Calculated properties

With r²SCAN+U shifted to the HSE06 gap, we obtain for Ca3Mn3(AsO4)4 [P2_1/c] a static refractive index n(0) of 1.74, an electronic dielectric constant of 3.01, a RI at 589 nm of 1.76, a long-wavelength refractive-index anisotropy of 0.025, a refractive-index anisotropy at 589 nm of 0.027 and a νd of 44.
Calculations on C14H8Cl2N2O4 [P-1] with r²SCAN+rVV10 shifted to the HSE06 gap yield an index of refraction at 35° to the a-axis for a wavelength of 589 nm of 1.79, a refractive index at 589 nm in a direction 22° from the b axis of 2.15 and a refractive index (589 nm, 21° from c) of 2.44.
With DFT-HSE06, we obtain for Zn4MnS5 [P3m1] a theoretical energy gap of 3.08 eV.
Calculations on Mg10Ag3Ga3 [P-62m] with DFT-r2SCAN yield a theoretical energy gap of 0.00 eV.
With DFT-r2SCAN, we obtain for K2NaScO3 [Cmme] an electron effective mass m* of 0.48 mₑ.
With r²SCAN+U, we obtain for NiMoO4·H2O [C2/c] an electron effective mass m* of 3.20 mₑ.
Calculations on VSi2O6 [C2/c] with r²SCAN+U yield a conduction-band effective mass at 8° from the c axis of 5.0 mₑ, an electron m* (∥ b) of 6.5 mₑ and an effective mass of electrons at an angle of 8° to the normal of the (100) plane of 14 mₑ.
Calculations on SrYIn6 [P4/mmm] with DFT-r2SCAN yield an electric field gradient Vzz at Sr of 1.21 ×10²¹ V/m², a ηQ(Sr) of 0.00, a magnitude of e²qQ/h at the Sr site of 8.92 MHz, a highest NQR transition frequency for Sr of 1.49 MHz, an electric field gradient Vzz at Y of -2.07 ×10²¹ V/m² and a ηQ(Y) of 0.00.
With r²SCAN+rVV10, we obtain for Ca3PbTe4 [Cmmm] a me*[001] of 0.32 mₑ, a conduction-band effective mass along a of 0.35 mₑ and an electron m* (∥ b) of 0.81 mₑ.
Calculations on In2Te2S [I4_1md] with r²SCAN+rVV10 shifted to the HSE06 gap yield a theoretical absorption onset relative to the band gap of 0.06 eV, a photon energy at which the direct absorption coefficient reaches 10 μm⁻¹ of 3.00 eV, an α_direct at λ = 589 nm of 2.4 per μm and an ideal solar cell efficiency for a 0.5 μm thick absorber with direct absorption only of 22.7 %.
Calculations on C6H8KNO4 [C2/c] with r²SCAN+rVV10 yield a ⟨q_Bader⟩(K) of 0.88 e, a ⟨q_Bader⟩(C) of 0.38 e, a ⟨q_Bader⟩(O) of -0.91 e, a ⟨q_Bader⟩(N) of 0.10 e and a ⟨q_Bader⟩(H) of 0.05 e.
With DFT-r2SCAN, we obtain for CaYPd4Ga2 [P-6m2] a bulk modulus B0 of 87 GPa.